First-principles data

HF-induced splitting of Si(OH)2F-OSiH3 (SiO2 model cluster) at its Si–O bond under aqueous conditions, 1 extra explicit H2O, 1 M etchant, associative mechanism | r²SCAN-D4/SMD//B3LYP-D4 (remark: this method missed its lab check; the change with temperature is unreliable) | log10 k (Eyring, per bond, k in s⁻¹, 80 °C, 1 M etchant) 4.4